Computed values

At the PBEsol+DMFT level, Mn6CoNi (space group P-6m2) shows a largest long-lived d-shell local moment in the paramagnetic state of 0.573 Bohr magnetons, a largest instantaneous d-shell magnetic moment of 2.132 Bohr magnetons and an effective mass enhancement of 1.605.

According to PBEsol+DMFT, ilmenite NiTiO₃ (space group R3̄) (-2% strain applied along the [0001] axis) has a largest long-lived d-shell local moment in the paramagnetic state of 1.851 Bohr magnetons and a largest instantaneous d-shell magnetic moment of 1.896 Bohr magnetons.

According to PBEsol+DMFT, MgZrPd₂ (space group Fm3̄m) has a largest long-lived d-shell local moment in the paramagnetic state of 0.013 Bohr magnetons, a largest instantaneous d-shell magnetic moment of 0.703 Bohr magnetons and an effective mass enhancement of 1.008.

According to PBEsol+DMFT, Ti₅Mo₃C₂N₂ (space group C2) has a largest long-lived d-shell local moment in the paramagnetic state of 0.115 Bohr magnetons, a largest instantaneous d-shell magnetic moment of 1.764 Bohr magnetons and an effective mass enhancement of 1.178.

According to PBEsol+DMFT, Ta₄FeP (space group P4/mcc) (ε_biax = +2.4% in the (001) plane, all other strains zero) has a largest long-lived d-shell local moment in the paramagnetic state of 0.276 Bohr magnetons, a largest instantaneous d-shell magnetic moment of 1.760 Bohr magnetons and an effective mass enhancement of 1.099.

According to PBEsol+DMFT, Mo₂O₃ (space group R3̄c) (-2% strain applied along the [112̄0] axis) has a largest long-lived d-shell local moment in the paramagnetic state of 0.000 Bohr magnetons, a largest instantaneous d-shell magnetic moment of 1.625 Bohr magnetons and an effective mass enhancement of 1.135.

According to PBEsol+DMFT, Fe₃Au₅ (space group P2/m) (same cell size and shape as Fe₃Ir₅) has a largest long-lived d-shell local moment in the paramagnetic state of 2.433 Bohr magnetons and a largest instantaneous d-shell magnetic moment of 2.635 Bohr magnetons.

At the PBEsol+DMFT level, Ti2MnIn (space group P4/mmm) (at 8 GPa) shows a largest long-lived d-shell local moment in the paramagnetic state of 0.092 Bohr magnetons, a largest instantaneous d-shell magnetic moment of 1.805 Bohr magnetons and an effective mass enhancement of 1.202.

At the PBEsol+DMFT level, NbVI₆ (space group P3̄1m) (+1.5% strain applied along the [112̄0] axis) shows a largest long-lived d-shell local moment in the paramagnetic state of 2.853 Bohr magnetons and a largest instantaneous d-shell magnetic moment of 3.049 Bohr magnetons.

According to PBEsol+DMFT, Nb₂MoS₂Se₄ (space group P3m1) (-1.2% strain applied along the [112̄0] axis) has a largest long-lived d-shell local moment in the paramagnetic state of 0.251 Bohr magnetons, a largest instantaneous d-shell magnetic moment of 1.751 Bohr magnetons and an effective mass enhancement of 1.160.

According to PBEsol+DMFT, Mn₂CoIn (space group F4̄3m) ((001) in-plane biaxial strain of +2.4%) has a largest long-lived d-shell local moment in the paramagnetic state of 3.335 Bohr magnetons and a largest instantaneous d-shell magnetic moment of 3.541 Bohr magnetons.

According to PBEsol+DMFT, LaCoZn₃ (space group Pm3̄m) has a largest long-lived d-shell local moment in the paramagnetic state of 0.264 Bohr magnetons, a largest instantaneous d-shell magnetic moment of 1.326 Bohr magnetons and an effective mass enhancement of 1.270.

According to PBEsol+DMFT, MoAl₈ (space group I4/mmm) has a largest long-lived d-shell local moment in the paramagnetic state of 0.125 Bohr magnetons, a largest instantaneous d-shell magnetic moment of 1.724 Bohr magnetons and an effective mass enhancement of 1.038.

According to PBEsol+DMFT, La₂Fe₂O₃S₂ (space group I4/mmm) (under uniaxial strain of +2.4% in the [110] direction, other dimensions fixed) has a largest long-lived d-shell local moment in the paramagnetic state of 3.794 Bohr magnetons and a largest instantaneous d-shell magnetic moment of 3.824 Bohr magnetons.

At the PBEsol+DMFT level, V₂CrCo₉ (space group P4/mmm) shows a largest long-lived d-shell local moment in the paramagnetic state of 0.257 Bohr magnetons, a largest instantaneous d-shell magnetic moment of 2.042 Bohr magnetons and an effective mass enhancement of 1.505.

According to PBEsol+DMFT, FeCo₃Ni₃ (space group R3m) has a largest long-lived d-shell local moment in the paramagnetic state of 1.517 Bohr magnetons, a largest instantaneous d-shell magnetic moment of 2.259 Bohr magnetons and an effective mass enhancement of 2.353.

At the PBEsol+DMFT level, Ba₂Mo₂NO₅ (space group P4/mmm) shows a largest long-lived d-shell local moment in the paramagnetic state of 0.291 Bohr magnetons, a largest instantaneous d-shell magnetic moment of 1.696 Bohr magnetons and an effective mass enhancement of 1.305.

According to PBEsol+DMFT, Nb has a largest long-lived d-shell local moment in the paramagnetic state of 0.139 Bohr magnetons, a largest instantaneous d-shell magnetic moment of 1.745 Bohr magnetons and an effective mass enhancement of 1.122.

According to PBEsol+DMFT, Ag₃CrF₇ (space group Cm) has a largest long-lived d-shell local moment in the paramagnetic state of 2.892 Bohr magnetons and a largest instantaneous d-shell magnetic moment of 3.007 Bohr magnetons.

At the PBEsol+DMFT level, TaCo2Al (space group Fm-3m) (+1% biaxial strain in the (001) plane) shows a largest long-lived d-shell local moment in the paramagnetic state of 0.492 Bohr magnetons, a largest instantaneous d-shell magnetic moment of 1.457 Bohr magnetons and an effective mass enhancement of 1.880.

At the PBEsol+DMFT level, FeZn₆ (space group Fm3̄m) ((111) in-plane biaxial strain of +1%) shows a largest long-lived d-shell local moment in the paramagnetic state of 0.494 Bohr magnetons, a largest instantaneous d-shell magnetic moment of 1.738 Bohr magnetons and an effective mass enhancement of 1.411.

According to PBEsol+DMFT, Co₃FeSe₄S₄ (space group C2/m) has a largest long-lived d-shell local moment in the paramagnetic state of 1.406 Bohr magnetons, a largest instantaneous d-shell magnetic moment of 2.090 Bohr magnetons and an effective mass enhancement of 1.934.

According to PBEsol+DMFT, Fe₄IrIn₅ (space group P4/mmm) has a largest long-lived d-shell local moment in the paramagnetic state of 1.622 Bohr magnetons, a largest instantaneous d-shell magnetic moment of 2.189 Bohr magnetons and an effective mass enhancement of 3.333.

At the PBEsol+DMFT level, SrCo₂GeP (space group Fmm2) (I4mm-type ordering) shows a largest long-lived d-shell local moment in the paramagnetic state of 0.144 Bohr magnetons, a largest instantaneous d-shell magnetic moment of 1.386 Bohr magnetons and an effective mass enhancement of 1.245.